With r2SCAN, we obtain for Al2InN3 [#156] a unit-cell parameter a of 3.238 Å, a c lattice constant of 15.93 Å, a ρ_calc of 4.840 g/cc and a ⟨dNN⟩ of 1.920 Å.

With r2SCAN, we obtain for Zn3MgSTe3 [#38] a unit-cell parameter a of 4.261 Å, a lattice parameter b of 8.529 Å, a c lattice constant of 12.07 Å, a ρ_calc of 4.811 g/cc and a ⟨dNN⟩ of 2.549 Å.

With r2SCAN, we obtain for VNa3O4 [#215] a unit-cell parameter a of 4.888 Å, a ρ_calc of 2.614 g/cc and a ⟨dNN⟩ of 1.932 Å. Measurements on VNa3O4 (cubic) find a density of 2.722 g/cm³.

With r2SCAN, we obtain for MgZn5Te6 [P3m1] a unit-cell parameter a of 4.347 Å, a c lattice constant of 21.57 Å, a ρ_calc of 5.253 g/cc and a ⟨dNN⟩ of 2.661 Å.

Calculations on RuB [#187] with r2SCAN yield a unit-cell parameter a of 2.859 Å, a c lattice constant of 2.847 Å, a ρ_calc of 9.216 g/cc, a ⟨dNN⟩ of 2.180 Å and a smallest separation between any ruthenium atom and another atom of 2.180 Å. As measured, it has a = 2.852, c = 2.855 Å (WC type).

Calculations on Ga2AlBAs4 [P-42m] with r2SCAN yield a unit-cell parameter a of 5.471 Å, a c lattice constant of 5.432 Å, a ρ_calc of 4.870 g/cc and a ⟨dNN⟩ of 2.266 Å.

Calculations on wurtzite AlN (-2% uniaxial strain parallel to [0001]) with r2SCAN yield a unit-cell parameter a of 3.118 Å, a c lattice constant of 4.876 Å, a ρ_calc of 3.316 g/cc, a ⟨dNN⟩ of 1.883 Å, a d_min(N–first shell) of 1.883 Å and a maximum distance from N to its first-shell neighbors of 1.885 Å. Experiment gives unstrained AlN (wurtzite, P63mc) a = 3.111, c = 4.978 Å (298 K) and a density of 3.25 g/cm³ (300 K).

Calculations on SrCa2AgN [P4/mmm] with r2SCAN yield a unit-cell parameter a of 4.839 Å, a c lattice constant of 5.294 Å, a ρ_calc of 3.880 g/cc and a ⟨dNN⟩ of 2.666 Å.

With r2SCAN, we obtain for MgCaO2 [#59] a unit-cell parameter a of 3.148 Å, a lattice parameter b of 4.599 Å, a c lattice constant of 6.398 Å, a ρ_calc of 3.456 g/cc, a ⟨dNN⟩ of 2.174 Å and a mean bond length at the Ca site for 6-fold coordination of 2.333 Å.

With r2SCAN, we obtain for Pt2Te [#194] a unit-cell parameter a of 3.909 Å, a c lattice constant of 8.869 Å, a ρ_calc of 14.65 g/cc and a ⟨dNN⟩ of 2.693 Å.

Calculations on Cs2Na3LiAsP [Pm] with HSE06 yield a unit-cell parameter a of 7.084 Å, a lattice parameter b of 4.915 Å, a c lattice constant of 7.213 Å, a ρ_calc of 2.960 g/cc, a ⟨dNN⟩ of 3.030 Å and a lattice parameter β (conventional cell) of 90.65 deg.

With r2SCAN+D3(BJ), we obtain for Pt3S4Te2 [C2/m] a unit-cell parameter a of 6.374 Å, a lattice parameter b of 11.08 Å, a c lattice constant of 5.592 Å, a ρ_calc of 8.167 g/cc, a ⟨dNN⟩ of 2.462 Å and a lattice parameter β (conventional cell) of 94.00 deg.